We ran r2SCAN+rVV10 with HSE06 band edges on Mg on In's site in In2Te3 in I41md (remark: further charges may be stable) and found that its (0/-1) defect level above the top of the valence band is 0.31 eV and its (0/-1) defect level below the bottom of the conduction band is 1.60 eV. We ran PBE0 on Sc on Hf's site next to Ta on Hf's site in monoclinic HfO2 in P21/c and found that its binding energy of the complex (energy released on pairing) for (Sc_Hf–Ta_Hf)^• formed from Sc_Hf^× + Ta_Hf^• is 0.09 eV, its binding energy of the complex (energy released on pairing) for (Sc_Hf–Ta_Hf)^× formed from Sc_Hf′ + Ta_Hf^• is 0.29 eV, its binding energy of the complex (energy released on pairing) for (Sc_Hf–Ta_Hf)′ formed from Sc_Hf′ + Ta_Hf^× is 0.05 eV and its binding energy of the complex (energy released on pairing) for (Sc_Hf–Ta_Hf)′′ formed from Sc_Hf′ + Ta_Hf′ is -0.17 eV.